{"formula": "wurtzite-stannite Cu2MnSiS4", "xc": "DFT (r2SCAN)", "electron effective mass [mₑ]": 3.60}
{"formula": "Li2V3O6", "sg": "#1", "xc": "hybrid DFT (HSE06)", "calculated band-gap energy [eV]": 2.06}
{"formula": "Mg3Au2Ga", "sg": "#123", "xc": "DFT (r2SCAN)", "Im ε_inter at ħω = 3 eV": 4.9, "Im ε_inter at ħω = 5 eV": 2.5}
{"formula": "Ti2CrIr2AuAl2", "sg": "#115", "xc": "DFT (r2SCAN)", "elastic tensor component C11 [GPa]": 296, "elastic tensor component C12 [GPa]": 94.5, "elastic tensor component C13 [GPa]": 171, "elastic tensor component C33 [GPa]": 250, "elastic tensor component C44 [GPa]": 117, "elastic tensor component C66 [GPa]": 51.0}
{"formula": "Rb3Pa2USe6", "sg": "#12", "xc": "r2SCAN+rVV10", "magnetic moment [μ_B/atom]": 0.00}
{"formula": "CePdIn4", "sg": "#63", "xc": "DFT (r2SCAN)", "average Bader volume of Ce [Å3]": 23.8, "average Bader volume of Pd [Å3]": 21.9, "average Bader volume of In [Å3]": 24.3}
{"formula": "AuCl5", "sg": "#63", "xc": "r2SCAN+rVV10", "convex hull distance ΔE_hull [meV per atom]": 65, "atomisation energy per atom [eV atom⁻¹]": 2.04, "ρ [g cm⁻³]": 3.84, "formation energy with SOC [eV atom⁻¹]": -0.317}
{"formula": "Hf10NiSnSb4", "sg": "I422", "xc": "DFT (r2SCAN)", "Bader partial charge averaged over Hf sites [e]": 0.99, "Bader partial charge averaged over Ni sites [e]": -1.56, "Bader partial charge averaged over Sn sites [e]": -1.52, "Bader partial charge averaged over Sb sites [e]": -1.70}
{"formula": "hP12-WB2", "xc": "DFT (r2SCAN)", "tungsten 5d occupation number per atom": 4.9, "centroid of the occupied W 5d PDOS (EF = 0) [eV]": -4.43, "boron 2p occupation number per atom": 2.5, "centroid of the occupied B 2p PDOS (EF = 0) [eV]": -6.30}
{"formula": "SrLaPt8B2", "sg": "#191", "xc": "DFT (r2SCAN)", "volume-normalised absorption cross-section of a small spherical particle in water over 400–700 nm [μm²/μm³]": 14, "volume-normalised absorption cross-section of a small spherical particle in water over 700–1350 nm [μm²/μm³]": 3.9}
{"formula": "LiBeN", "sg": "#14", "xc": "DFT (r2SCAN)", "Be quadrupolar coupling magnitude [MHz]": 1.52, "highest pure quadrupole resonance frequency of beryllium [MHz]": 0.766, "principal EFG component Vzz at the N site [×10²¹ V/m²]": 1.60, "asymmetry parameter of the electric field gradient at N": 0.33, "N quadrupolar coupling magnitude [MHz]": 0.790, "highest pure quadrupole resonance frequency of nitrogen [MHz]": 0.657}
{"formula": "Zn2Mn(PO4)2", "sg": "#14", "xc": "r2SCAN+U", "convex hull distance ΔE_hull [meV per atom]": 0.0, "ρ [g cm⁻³]": 3.79}
{"formula": "Ba3Sr2Mg2Au4", "sg": "#164", "xc": "r2SCAN+rVV10", "average Bader volume of Ba [Å3]": 30.2, "average Bader volume of Sr [Å3]": 33.0, "average Bader volume of Mg [Å3]": 13.3, "average Bader volume of Au [Å3]": 49.0}
{"formula": "CrCo5As", "sg": "#123", "xc": "DFT (r2SCAN)", "elastic tensor component C11 [GPa]": 246, "elastic tensor component C12 [GPa]": 99.1, "elastic tensor component C13 [GPa]": 128, "elastic tensor component C33 [GPa]": 207, "elastic tensor component C44 [GPa]": 118, "elastic tensor component C66 [GPa]": 102}
{"formula": "La3Ni7Ag2", "sg": "#166", "xc": "DFT (r2SCAN)", "heat of formation [eV atom⁻¹]": -0.19}
{"formula": "Zn2In2F7", "sg": "#12", "xc": "DFT (r2SCAN)", "Bader partial charge averaged over Zn sites [e]": 1.50, "Bader partial charge averaged over In sites [e]": 1.28, "Bader partial charge averaged over F sites [e]": -0.79}